Ge(111), with one H on each top Ge atom, recoil ejection of GeH from the surface, kick along the outward normal to the group GeH as a whole, which has 3 Ge-Ge bonds to the surface and whose Ge lies 1.55 Å below the highest atom, 1.25 nm² cell at 0 K, one trajectory after a recoil of 7.214 eV by r²SCAN molecular dynamics → magnetic moment enclosed by the atom-centred spheres of the GeH at a simulation time of 13.56 fs 0.00 μ_B, magnetic moment enclosed by the atom-centred spheres of the GeH at a simulation time of 26.65 fs 0.00 μ_B, magnetic moment enclosed by the atom-centred spheres of the GeH at a simulation time of 42.05 fs 0.00 μ_B, magnetic moment enclosed by the atom-centred spheres of the GeH at a simulation time of 63.59 fs 0.17 μ_B, magnetic moment enclosed by the atom-centred spheres of the GeH at a simulation time of 92.33 fs 0.22 μ_B, magnetic moment enclosed by the atom-centred spheres of the GeH at a simulation time of 129.98 fs 0.34 μ_B